Relaxed structures from a DFT study of interstitial H in amorphous In2O3 (in cells of 150 atoms)

They can include metastable forms and reference structures, such as a clean host or a free molecule. Learned potentials proposed many of the starting structures, and made any amorphous part.

A periodic cell (HIn60O90, charge +1), relaxed in r2SCAN:
151
Lattice="12.4864 0 0 0 12.4864 0 0 0 12.4864" pbc="T T T"
O 7.683 0.94 0.004
O 1.768 10.853 0.034
In 8.252 3.076 0.207
O 6.205 3.862 0.358
In 11.073 4.864 0.37
O 8.94 5.167 0.429
In 2.566 0.36 0.507
O 4.68 0 0.569
O 3.313 4.625 0.736
In 11.784 1.692 0.925
In 2.724 6.62 0.914
O 11.137 6.913 0.914
O 6.686 7.18 0.93
O 1.311 8.126 1.113
O 9.833 12.275 1.15
In 4.982 2.241 1.189
In 8.85 7.151 1.211
O 12.461 3.79 1.51
O 3.894 9.841 1.662
In 10.672 10.441 1.704
In 5.991 5.404 1.885
In 5.614 8.712 1.909
O 9.108 9.046 1.974
O 2.986 1.949 2.052
O 6.867 11.139 2.101
In 7.99 0.63 2.213
O 8.429 2.75 2.22
In 1.827 9.951 2.248
O 4.392 6.876 2.274
O 12.206 0.709 2.622
O 2.492 11.938 2.558
In 2.893 3.99 2.671
In 12.465 7.341 2.667
O 12.263 9.549 2.705
In 4.737 11.747 2.685
O 5.887 1.165 2.791
O 5.002 3.825 2.859
O 1.72 5.872 2.885
O 7.776 5.83 2.994
O 10.823 5.766 3.273
In 1.58 1.044 3.623
In 8.31 10.073 3.627
In 8.985 4.158 3.719
In 12.316 4.308 3.652
O 6.6 8.697 3.774
O 10.262 11.111 3.756
O 2.394 8.712 3.88
O 1.601 3.232 4.085
O 8.606 0.716 4.184
In 10.689 0.737 4.23
In 3.37 6.929 4.174
O 10.699 3.033 4.312
In 5.997 2.588 4.363
O 4.562 11.078 4.663
In 7.146 6.764 4.826
O 12.392 7.729 4.761
In 11.584 9.8 4.804
O 9.687 8.633 4.921
O 5.169 6.263 4.981
O 12.468 1.274 5.202
O 7.694 3.407 5.163
O 0.745 10.997 5.208
In 10.607 6.669 5.259
O 2.745 1.045 5.467
O 7.736 10.798 5.547
O 8.838 5.7 5.612
In 5.84 9.666 5.612
O 4.67 3.471 5.689
O 12.095 4.992 5.733
In 2.3 9.655 5.716
O 2.569 5.694 5.758
O 5.987 1.076 5.944
In 2.603 3.183 5.955
In 8.034 0.651 6.223
O 4.086 8.609 6.222
In 11.471 2.923 6.405
In 4.381 12.32 6.399
O 7.182 8.135 6.466
In 1.037 0.191 6.57
O 10.173 1.04 6.572
In 0.851 6.591 6.559
In 8.944 9.475 6.696
In 4.426 5.661 6.885
O 10.878 10.388 7.012
O 2.631 11.274 7.1
O 0.96 2.753 7.24
In 8.281 4.336 7.156
O 11.224 7.31 7.238
O 1.323 8.535 7.228
In 5.349 2.655 7.538
O 6.423 5.385 7.505
O 5.496 10.641 7.558
O 7.556 2.427 7.672
O 3.495 3.923 7.825
O 10.431 3.897 8.023
O 4.064 0.985 8.171
In 12.038 9.082 8.218
O 8.222 12.146 8.156
In 4.323 8.904 8.308
In 10.444 12.218 8.258
In 7.206 7.184 8.352
O 0.142 0.251 8.497
O 3.817 6.902 8.554
O 0.816 5.886 8.672
O 8.836 5.955 8.743
O 8.553 9.119 8.691
In 1.646 3.97 8.78
In 11.042 6.03 8.853
In 6.993 10.686 9.121
In 2.446 11.4 9.095
O 6.11 8.594 9.458
O 0.796 10.226 9.49
In 7.62 1.562 9.568
O 5.735 2.718 9.649
O 9.753 1.168 9.847
O 3.771 10.102 9.948
O 11.317 7.969 9.967
O 10.621 10.964 9.999
In 10.473 3.149 10.08
In 2.51 6.597 10.138
H 1.385 9.073 10.125
In 4.467 1.093 10.228
O 0.252 3.219 10.209
In 0.576 1.203 10.334
O 6.217 12.412 10.264
O 2.98 4.54 10.428
O 2.485 0.328 10.575
O 8.344 3.395 10.583
O 6.34 5.807 10.585
In 9.576 9.177 10.594
O 10.681 5.183 10.746
In 8.457 5.558 10.81
O 1.636 8.389 10.838
In 5.05 4.189 11.003
O 8.156 10.77 11.151
In 12.452 10.812 11.283
In 6.135 7.727 11.407
O 8.476 7.626 11.476
In 9.588 12.343 11.534
O 11.775 0.243 11.715
O 4.025 2.397 11.796
O 3.916 7.411 11.761
O 1.09 5.882 11.903
In 12.367 7.694 11.887
In 3.46 9.54 11.953
In 1.756 3.825 12.062
O 10.448 2.797 12.289
O 11.186 9.547 12.3
O 5.658 9.592 12.279
In 6.514 11.533 12.322
O 1.195 1.848 12.384

A periodic cell (HIn60O90, charge +1), relaxed in HSE06:
151
Lattice="12.4864 0 0 0 12.4864 0 0 0 12.4864" pbc="T T T"
O 7.693 0.925 0.027
O 1.785 10.859 0.014
In 8.251 3.064 0.22
O 6.202 3.826 0.385
In 11.037 4.871 0.376
O 8.917 5.182 0.43
In 2.578 0.351 0.511
O 4.683 12.453 0.597
O 3.28 4.605 0.71
In 11.823 1.717 0.891
In 2.723 6.605 0.905
O 11.121 6.916 0.868
O 6.707 7.163 0.938
In 8.867 7.202 1.1
O 1.314 8.103 1.134
O 9.843 12.234 1.135
In 4.986 2.208 1.2
O 12.459 3.814 1.48
O 3.9 9.82 1.67
In 10.685 10.42 1.704
In 6.001 5.373 1.877
In 5.59 8.658 1.913
O 9.127 9.031 1.972
O 2.989 1.925 2.055
O 6.895 11.158 2.098
In 8.001 0.615 2.228
O 8.452 2.72 2.216
O 4.398 6.834 2.258
In 1.85 9.924 2.276
O 12.219 0.767 2.604
In 2.88 3.967 2.637
O 2.487 11.919 2.561
In 12.463 7.328 2.67
O 12.283 9.538 2.697
In 4.754 11.729 2.69
O 5.891 1.16 2.804
O 4.976 3.811 2.857
O 1.758 5.862 2.875
O 7.705 5.708 3.067
O 10.927 5.822 3.256
In 1.592 1.04 3.621
In 12.31 4.295 3.65
In 8.308 10.048 3.603
O 10.288 11.086 3.743
In 8.925 4.072 3.77
O 6.59 8.67 3.752
O 2.445 8.716 3.914
O 1.601 3.236 4.073
O 8.665 0.684 4.185
In 10.723 0.721 4.197
In 3.342 6.89 4.15
O 10.697 3.048 4.309
In 5.938 2.579 4.37
O 4.603 11.107 4.669
In 7.114 6.74 4.827
O 12.407 7.728 4.769
In 11.597 9.776 4.79
O 9.725 8.614 4.926
O 5.13 6.301 5.014
O 12.469 1.245 5.193
O 7.709 3.227 5.216
In 10.608 6.653 5.247
O 0.744 10.953 5.251
O 2.735 1.047 5.471
O 7.723 10.737 5.485
O 8.839 5.633 5.575
In 5.85 9.667 5.603
O 4.654 3.481 5.696
O 12.083 4.986 5.728
O 2.552 5.72 5.774
In 2.3 9.628 5.761
O 5.989 1.102 5.97
In 2.594 3.185 5.95
In 8.073 0.918 6.213
O 4.108 8.663 6.281
In 11.47 2.938 6.412
O 7.214 8.124 6.432
In 4.403 12.321 6.412
In 1.037 0.169 6.559
O 10.193 1.127 6.614
In 0.827 6.588 6.561
In 8.947 9.507 6.651
In 4.402 5.697 6.908
O 10.861 10.402 7.036
O 2.643 11.286 7.114
O 0.953 2.786 7.225
In 8.284 4.39 7.205
O 11.211 7.284 7.238
O 1.293 8.524 7.24
In 5.331 2.679 7.544
O 6.426 5.447 7.484
O 5.532 10.65 7.573
O 7.541 2.514 7.727
O 3.479 3.948 7.813
O 10.427 3.923 8.043
O 4.093 1.014 8.149
O 8.218 12.238 8.11
In 12.014 9.075 8.204
In 7.233 7.237 8.321
In 4.37 8.919 8.341
In 10.423 12.242 8.258
O 0.135 0.259 8.477
O 3.807 6.929 8.572
O 0.805 5.884 8.676
O 8.547 9.178 8.651
In 1.637 3.983 8.77
O 8.817 5.979 8.759
In 11.038 6.032 8.868
In 7.031 10.754 9.085
In 2.409 11.349 9.101
O 6.14 8.58 9.47
O 0.751 10.22 9.501
In 7.61 1.583 9.581
O 5.718 2.73 9.65
O 9.734 1.182 9.872
O 11.295 7.982 9.957
O 3.753 10.089 9.958
O 10.598 10.997 10.015
In 10.465 3.152 10.09
In 2.508 6.595 10.14
H 1.36 9.054 10.134
In 4.467 1.087 10.197
O 0.251 3.204 10.195
In 0.593 1.199 10.309
O 6.225 12.434 10.269
O 2.969 4.528 10.426
O 2.489 0.324 10.523
O 8.338 3.394 10.609
In 9.564 9.199 10.555
O 10.658 5.179 10.747
O 6.313 5.777 10.665
In 8.425 5.546 10.809
O 1.619 8.378 10.834
In 5.03 4.156 11.036
O 8.145 10.783 11.126
In 12.444 10.826 11.292
O 8.473 7.637 11.437
In 6.118 7.717 11.409
In 9.588 12.344 11.541
O 11.795 0.263 11.696
O 4.067 2.346 11.803
O 3.902 7.428 11.772
O 1.099 5.9 11.88
In 12.366 7.701 11.88
In 1.712 3.846 12.039
In 3.468 9.547 11.964
O 10.448 2.807 12.298
O 5.663 9.578 12.297
O 11.2 9.551 12.293
In 6.523 11.522 12.327
O 1.229 1.852 12.363

A periodic cell (HIn60O90, charge +1), relaxed in r2SCAN:
151
Lattice="12.4864 0 0 0 12.4864 0 0 0 12.4864" pbc="T T T"
O 1.821 10.871 0.121
In 8.259 3.065 0.215
O 7.21 1.115 0.266
O 6.216 3.905 0.331
In 11.082 4.87 0.34
O 8.942 5.16 0.412
In 2.561 0.383 0.522
O 4.64 12.413 0.556
O 3.291 4.641 0.706
In 11.783 1.66 0.885
O 11.092 6.932 0.899
O 6.681 7.185 0.918
In 2.712 6.615 0.957
O 9.726 12.309 1.023
In 5.161 2.111 1.105
In 8.852 7.171 1.163
O 1.291 8.095 1.206
O 12.442 3.79 1.501
O 3.887 9.812 1.701
In 10.659 10.501 1.659
In 6.024 5.394 1.853
In 5.622 8.718 1.909
O 9.113 9.069 1.938
O 3.073 1.887 2.043
O 6.845 11.078 2.126
In 7.95 0.623 2.232
O 8.468 2.759 2.233
O 4.408 6.851 2.325
In 1.814 9.948 2.283
O 12.163 0.724 2.624
In 2.961 3.9 2.605
O 2.471 11.925 2.619
In 12.409 7.354 2.683
O 12.227 9.579 2.691
In 4.689 11.707 2.688
O 5.84 1.087 2.861
O 5.066 3.825 2.861
O 1.744 5.818 2.925
O 7.814 5.847 2.978
O 10.879 5.801 3.284
In 1.56 1.033 3.643
In 12.365 4.321 3.644
In 8.305 10.058 3.604
In 9.009 4.162 3.719
O 10.228 11.153 3.715
O 6.596 8.651 3.792
O 2.438 8.701 3.9
O 1.643 3.214 4.051
O 8.556 0.77 4.185
In 10.658 0.785 4.246
In 3.307 6.87 4.158
In 6.028 2.529 4.348
O 10.726 3.067 4.344
O 4.561 11.025 4.682
In 7.269 6.799 4.795
O 12.423 7.78 4.774
In 11.572 9.836 4.784
H 5.211 5.086 4.89
O 9.674 8.618 4.882
O 5.24 6.07 4.955
O 7.628 3.527 5.137
O 12.474 1.26 5.224
O 0.779 10.966 5.195
In 10.663 6.679 5.283
O 2.731 1.051 5.508
O 7.752 10.785 5.546
O 4.693 3.501 5.633
O 8.895 5.707 5.629
In 5.857 9.648 5.63
O 12.137 5.035 5.726
In 2.34 9.611 5.728
O 2.633 5.738 5.83
In 2.63 3.204 5.936
O 5.971 1.086 5.984
In 8.009 0.582 6.217
O 4.158 8.458 6.229
In 11.511 2.909 6.436
O 7.207 8.115 6.443
In 4.363 12.324 6.36
O 10.112 1.027 6.497
In 1.013 0.109 6.582
In 0.852 6.612 6.599
In 8.994 9.458 6.684
O 10.919 10.377 6.957
In 4.362 5.759 7.1
O 2.667 11.238 7.059
O 1.003 2.929 7.197
In 8.278 4.347 7.15
O 11.252 7.37 7.256
O 1.397 8.527 7.277
In 5.348 2.657 7.535
O 6.389 5.446 7.496
O 5.482 10.62 7.558
O 7.55 2.445 7.654
O 3.552 3.908 7.846
O 10.431 3.883 8.011
O 4.062 0.898 8.217
O 8.208 12.143 8.155
In 10.445 12.222 8.187
O 12.412 0.638 8.323
In 4.318 8.9 8.328
In 12.15 9.169 8.29
In 7.241 7.211 8.353
O 0.802 5.915 8.704
O 8.831 5.933 8.728
O 3.737 6.956 8.701
O 8.536 9.107 8.662
In 1.672 4.007 8.814
In 11.039 6.063 8.854
In 6.986 10.686 9.13
In 2.689 11.452 9.071
O 0.776 10.71 9.229
In 7.636 1.563 9.546
O 6.117 8.589 9.452
O 5.731 2.741 9.64
O 10.652 10.868 9.848
O 9.757 1.128 9.861
O 11.33 7.981 9.956
O 3.885 10.113 9.991
In 10.504 3.123 10.062
O 0.28 3.175 10.21
In 2.331 6.75 10.227
In 0.572 1.119 10.277
In 4.504 1.118 10.273
O 6.259 12.435 10.281
O 2.942 4.635 10.44
O 2.509 0.344 10.591
O 8.358 3.358 10.582
O 6.325 5.814 10.568
In 9.585 9.142 10.551
O 10.668 5.165 10.721
In 8.436 5.524 10.8
O 1.498 8.609 10.921
In 5.002 4.223 11.011
O 8.18 10.782 11.143
In 0.235 10.607 11.197
O 8.468 7.612 11.44
In 6.096 7.725 11.399
In 9.816 12.154 11.398
O 11.905 0.075 11.697
O 4.041 2.42 11.814
O 3.863 7.424 11.792
O 1.019 5.889 11.93
In 12.35 7.733 11.925
In 1.724 3.827 12.039
In 3.414 9.538 11.964
O 11.184 9.642 12.248
O 10.453 2.773 12.263
O 5.654 9.585 12.289
In 6.527 11.524 12.341
O 1.182 1.847 12.382

A periodic cell (HIn60O90, charge +1), relaxed in HSE06:
151
Lattice="12.4864 0 0 0 12.4864 0 0 0 12.4864" pbc="T T T"
O 1.849 10.895 0.097
In 8.25 3.054 0.239
O 7.222 1.089 0.286
O 6.199 3.857 0.364
In 11.034 4.87 0.359
O 8.915 5.176 0.423
In 2.6 0.387 0.514
O 4.654 12.36 0.605
O 3.258 4.603 0.67
In 11.828 1.673 0.844
In 2.7 6.583 0.938
O 11.087 6.933 0.854
O 6.707 7.16 0.94
O 9.724 12.263 1.013
In 5.192 2.044 1.088
In 8.867 7.22 1.062
O 1.308 8.078 1.234
O 12.469 3.813 1.435
O 3.888 9.786 1.72
In 10.664 10.484 1.67
In 6.035 5.362 1.855
In 5.593 8.658 1.916
O 9.131 9.049 1.944
O 3.077 1.861 2.042
O 6.873 11.097 2.137
O 8.463 2.73 2.239
In 7.955 0.603 2.256
O 4.399 6.809 2.3
In 1.842 9.927 2.33
O 12.192 0.767 2.59
In 2.97 3.872 2.572
O 2.481 11.905 2.625
In 12.397 7.362 2.669
O 12.254 9.579 2.683
In 4.706 11.689 2.718
O 5.846 1.087 2.872
O 5.047 3.825 2.873
O 1.761 5.787 2.899
O 7.741 5.714 3.061
O 10.954 5.826 3.253
In 1.587 1.032 3.629
In 12.389 4.323 3.623
In 8.301 10.04 3.582
O 10.271 11.117 3.712
In 8.967 4.073 3.769
O 6.576 8.623 3.772
O 1.664 3.221 4.044
O 2.488 8.716 3.958
In 3.267 6.845 4.115
O 8.647 0.707 4.183
In 10.715 0.766 4.21
In 5.971 2.543 4.346
O 10.754 3.078 4.309
O 4.577 11.061 4.72
In 7.235 6.787 4.786
O 12.422 7.768 4.764
In 11.596 9.813 4.785
H 5.144 5.108 4.923
O 9.705 8.588 4.882
O 5.196 6.092 4.966
O 0.012 1.236 5.192
O 7.708 3.274 5.213
In 10.652 6.656 5.254
O 0.793 10.929 5.253
O 2.744 1.049 5.496
O 7.732 10.712 5.476
O 4.687 3.546 5.629
O 8.88 5.642 5.587
In 5.869 9.664 5.628
O 12.133 5.027 5.709
O 2.615 5.818 5.831
In 2.367 9.613 5.794
In 2.637 3.179 5.942
O 5.996 1.134 5.974
In 8.069 0.945 6.209
O 4.189 8.523 6.315
In 11.517 2.939 6.417
O 7.22 8.095 6.417
In 4.411 12.356 6.406
O 10.17 1.148 6.53
In 1.04 0.118 6.568
In 0.825 6.622 6.589
In 8.981 9.488 6.626
O 10.89 10.385 6.957
In 4.329 5.836 7.104
O 2.694 11.278 7.123
O 0.997 2.921 7.191
In 8.296 4.406 7.197
O 11.226 7.319 7.246
O 1.336 8.538 7.273
In 5.357 2.762 7.538
O 6.372 5.482 7.485
O 5.537 10.643 7.589
O 7.547 2.547 7.73
O 3.517 3.988 7.807
O 10.444 3.919 8.03
O 4.139 1.076 8.114
O 8.219 12.258 8.075
In 10.425 12.249 8.177
O 12.44 0.559 8.319
In 7.263 7.248 8.324
In 12.074 9.132 8.257
In 4.418 8.924 8.38
O 8.531 9.165 8.611
O 0.794 5.918 8.702
O 8.809 5.951 8.748
O 3.735 7.004 8.721
In 1.658 4.021 8.797
In 11.037 6.045 8.868
In 7.057 10.781 9.084
In 2.532 11.251 9.127
O 0.64 10.614 9.29
O 6.173 8.567 9.484
In 7.61 1.6 9.579
O 5.715 2.783 9.654
O 9.732 1.154 9.882
O 11.293 7.982 9.946
O 10.564 10.912 9.857
O 3.884 10.088 10.03
In 10.491 3.129 10.079
In 0.581 1.116 10.243
In 4.477 1.115 10.162
O 0.264 3.16 10.191
In 2.343 6.749 10.229
O 6.256 12.471 10.264
O 2.921 4.598 10.438
O 2.505 0.32 10.455
In 9.557 9.164 10.512
O 8.353 3.363 10.624
O 10.643 5.162 10.733
O 6.295 5.775 10.662
In 8.399 5.514 10.806
O 1.513 8.596 10.955
In 4.963 4.18 11.062
O 8.144 10.8 11.119
In 0.207 10.62 11.268
O 8.468 7.621 11.41
In 6.081 7.705 11.412
In 9.794 12.172 11.404
O 11.901 0.098 11.67
O 4.076 2.31 11.807
O 3.863 7.414 11.811
O 1.038 5.914 11.897
In 12.349 7.729 11.899
In 1.656 3.845 12.024
In 3.413 9.514 12.002
O 1.222 1.832 12.34
O 10.447 2.777 12.287
O 5.657 9.553 12.325
O 11.173 9.63 12.253
In 6.517 11.505 12.343

A periodic cell (HIn60O90, charge +1), relaxed in r2SCAN:
151
Lattice="12.4864 0 0 0 12.4864 0 0 0 12.4864" pbc="T T T"
In 8.25 3.033 0.237
O 1.768 10.806 0.224
O 7.203 1.104 0.311
O 6.221 3.881 0.316
In 11.041 4.833 0.394
O 8.923 5.146 0.446
In 2.548 0.32 0.552
O 3.268 4.596 0.643
O 4.646 12.385 0.62
In 11.765 1.628 0.941
In 2.721 6.58 0.869
O 11.117 6.892 0.925
O 6.69 7.147 0.932
O 9.737 12.286 1.04
In 5.161 2.062 1.107
In 8.84 7.151 1.183
O 1.339 8.066 1.184
O 12.441 3.775 1.502
In 10.629 10.438 1.628
O 3.872 9.776 1.756
In 5.994 5.345 1.855
In 5.6 8.669 1.925
O 9.069 9.042 1.939
O 3.062 1.833 2.042
O 6.869 11.106 2.145
O 8.588 2.696 2.236
O 4.392 6.791 2.223
In 7.973 0.611 2.297
In 1.784 9.913 2.382
In 2.88 3.847 2.519
In 12.453 7.267 2.623
O 12.172 9.434 2.605
O 12.22 0.758 2.685
In 4.717 11.678 2.737
O 2.509 11.882 2.665
O 4.994 3.748 2.783
O 5.864 1.085 2.927
O 1.703 5.758 2.869
O 7.722 5.722 3.037
O 10.72 5.604 3.274
In 12.332 4.265 3.629
In 8.267 10.069 3.604
In 1.658 1.001 3.692
O 10.265 11.057 3.692
In 9.024 4.076 3.759
O 6.578 8.661 3.785
O 1.602 3.181 4.045
O 2.435 8.619 3.952
In 3.32 6.794 4.065
O 8.668 0.59 4.24
In 10.769 0.661 4.314
In 5.927 2.586 4.361
O 10.831 2.912 4.408
O 12.348 7.628 4.695
In 11.491 9.646 4.709
In 7.126 6.76 4.789
O 0.818 10.659 4.783
O 4.572 11.073 4.759
O 9.625 8.511 4.876
O 5.122 6.374 5.01
H 0.589 11.591 5.074
O 7.765 3.149 5.172
In 10.572 6.593 5.249
O 0.207 0.605 5.276
O 2.933 1.264 5.493
O 7.722 10.676 5.547
O 4.774 3.707 5.614
O 8.802 5.594 5.587
O 12.072 4.997 5.725
In 5.857 9.643 5.671
In 2.723 3.44 5.834
O 2.527 5.72 5.767
In 2.413 9.619 5.752
In 8.076 1.035 6.214
O 5.933 1.266 6.215
O 4.16 8.58 6.392
O 10.248 1.166 6.546
In 11.457 3 6.481
In 0.787 6.629 6.546
O 7.184 8.037 6.5
In 4.397 12.385 6.455
In 8.975 9.409 6.669
In 4.372 5.926 6.92
O 10.904 10.374 6.885
O 2.514 11.334 6.947
In 1.403 0.756 6.969
O 1.024 2.907 7.083
O 11.197 7.333 7.224
O 1.305 8.547 7.198
In 8.417 4.463 7.282
In 5.556 3.115 7.49
O 6.367 5.302 7.544
O 5.467 10.729 7.622
O 7.706 2.608 7.767
O 3.539 4.02 7.772
O 10.494 3.976 8.097
O 8.223 12.309 8.089
In 12.093 9.186 8.248
In 10.484 12.255 8.169
O 3.482 0.805 8.306
In 7.164 7.176 8.41
In 4.366 8.947 8.441
O 12.429 0.735 8.487
O 0.813 5.906 8.658
O 3.784 6.966 8.662
O 8.52 9.171 8.659
In 1.71 4.013 8.77
O 8.837 6.008 8.775
In 11.079 6.088 8.9
In 2.593 11.387 9.042
In 7.055 10.789 9.078
O 0.694 10.685 9.243
O 5.655 2.697 9.545
O 6.152 8.62 9.507
In 7.618 1.56 9.567
O 10.608 10.897 9.821
O 9.761 1.148 9.888
O 11.322 7.991 9.938
O 3.834 10.141 10.048
In 10.521 3.114 10.109
In 4.393 1.095 10.195
O 0.348 3.193 10.198
In 2.362 6.757 10.172
O 6.207 12.474 10.255
In 0.611 1.117 10.421
O 2.97 4.629 10.405
O 6.334 5.816 10.546
In 9.565 9.156 10.54
O 8.341 3.361 10.611
O 2.476 0.183 10.752
O 10.67 5.162 10.762
In 8.44 5.524 10.841
O 1.499 8.598 10.912
In 5.01 4.19 10.995
O 8.155 10.828 11.125
In 0.25 10.583 11.232
In 6.104 7.726 11.43
In 9.821 12.164 11.407
O 8.481 7.613 11.46
O 3.879 7.427 11.742
O 11.904 0.032 11.772
O 4.073 2.382 11.782
O 1.041 5.898 11.866
In 12.354 7.712 11.914
In 1.69 3.83 11.971
In 3.389 9.53 12.023
O 11.15 9.601 12.205
O 10.462 2.748 12.28
O 5.646 9.576 12.336
In 6.507 11.528 12.349
O 1.175 1.854 12.431

A periodic cell (HIn60O90, charge +1), relaxed in HSE06:
151
Lattice="12.4864 0 0 0 12.4864 0 0 0 12.4864" pbc="T T T"
In 8.244 3.023 0.247
O 1.809 10.812 0.21
O 7.213 1.095 0.341
O 6.224 3.858 0.343
In 11.003 4.836 0.426
In 2.571 0.325 0.536
O 8.907 5.173 0.456
O 3.231 4.585 0.63
O 4.661 12.37 0.636
In 11.792 1.648 0.922
In 2.732 6.571 0.865
O 11.148 6.889 0.939
O 6.701 7.14 0.944
O 9.747 12.256 1.017
In 5.175 2.042 1.115
In 8.85 7.202 1.101
O 1.373 8.064 1.187
O 12.428 3.796 1.497
In 10.64 10.434 1.619
O 3.897 9.775 1.77
In 5.99 5.324 1.859
In 5.584 8.63 1.937
O 9.097 9.032 1.942
O 3.053 1.816 2.032
O 8.635 2.68 2.222
O 4.392 6.765 2.229
O 6.904 11.129 2.151
In 7.987 0.614 2.316
In 1.817 9.905 2.389
In 2.86 3.827 2.494
In 0.011 7.279 2.607
O 12.202 9.447 2.583
O 12.218 0.809 2.677
In 4.733 11.677 2.738
O 2.515 11.873 2.671
O 4.956 3.74 2.779
O 5.869 1.092 2.932
O 1.711 5.761 2.858
O 7.63 5.643 3.112
O 10.657 5.529 3.285
In 12.298 4.235 3.628
In 8.268 10.05 3.588
In 1.661 0.995 3.68
O 10.272 11.041 3.675
In 9.003 4.054 3.76
O 6.573 8.649 3.778
O 1.596 3.184 4.029
O 2.45 8.616 3.969
In 3.297 6.776 4.066
O 8.703 0.584 4.25
In 10.789 0.66 4.31
In 5.889 2.589 4.359
O 10.83 2.893 4.438
O 12.318 7.594 4.655
In 11.487 9.623 4.677
In 7.077 6.733 4.809
O 0.802 10.615 4.811
O 4.628 11.117 4.76
O 9.646 8.505 4.882
O 7.738 3.115 5.135
O 5.072 6.415 5.062
H 0.583 11.555 5.068
O 0.221 0.551 5.244
In 10.547 6.571 5.227
O 2.919 1.273 5.499
O 7.731 10.644 5.519
O 4.753 3.706 5.616
O 8.78 5.589 5.617
O 12.056 4.99 5.709
In 5.863 9.657 5.666
In 2.704 3.443 5.827
O 2.5 5.72 5.777
In 2.392 9.601 5.778
In 8.091 1.105 6.196
O 5.933 1.283 6.233
O 4.163 8.652 6.421
In 11.438 3.029 6.497
In 0.751 6.609 6.541
O 7.192 8.039 6.482
In 4.404 12.392 6.462
O 10.269 1.188 6.566
In 8.98 9.416 6.649
In 1.391 0.747 6.939
In 4.333 5.928 6.95
O 10.892 10.37 6.904
O 2.518 11.335 6.946
O 1.006 2.899 7.079
O 11.182 7.295 7.215
O 1.255 8.525 7.166
In 8.414 4.511 7.329
In 5.553 3.131 7.477
O 6.35 5.333 7.557
O 5.51 10.738 7.637
O 7.708 2.658 7.759
O 3.518 4.021 7.761
O 10.484 3.995 8.121
O 8.233 12.367 8.075
In 12.084 9.185 8.237
In 10.489 12.27 8.167
O 3.511 0.774 8.309
In 7.175 7.21 8.383
O 12.473 0.684 8.488
In 4.4 8.97 8.458
O 8.501 9.212 8.639
O 0.799 5.895 8.657
O 3.748 7.003 8.654
In 1.699 4.016 8.76
O 8.817 6.034 8.808
In 11.075 6.096 8.916
In 2.574 11.397 9.039
In 7.087 10.847 9.063
O 0.704 10.64 9.264
In 7.632 1.585 9.543
O 5.654 2.707 9.52
O 6.155 8.579 9.521
O 10.59 10.922 9.814
O 9.768 1.169 9.901
O 11.311 8.003 9.924
O 3.812 10.147 10.04
In 10.517 3.131 10.131
In 4.419 1.089 10.175
O 0.341 3.183 10.182
In 2.364 6.758 10.175
O 6.24 0.017 10.257
In 0.623 1.119 10.415
O 2.967 4.615 10.396
In 9.563 9.178 10.51
O 8.34 3.364 10.631
O 6.319 5.786 10.622
O 2.487 0.203 10.741
O 10.657 5.172 10.779
In 8.419 5.523 10.852
O 1.5 8.581 10.926
In 5.009 4.161 11.008
O 8.159 10.841 11.115
In 0.276 10.579 11.247
O 8.494 7.628 11.443
In 6.09 7.714 11.441
In 9.839 12.17 11.401
O 11.928 0.034 11.759
O 4.13 2.35 11.778
O 1.055 5.915 11.845
O 3.88 7.439 11.755
In 1.659 3.856 11.946
In 12.357 7.711 11.908
In 3.409 9.534 12.019
O 11.17 9.599 12.193
O 10.466 2.76 12.288
O 5.657 9.571 12.345
O 1.192 1.874 12.417
In 6.532 11.522 12.367
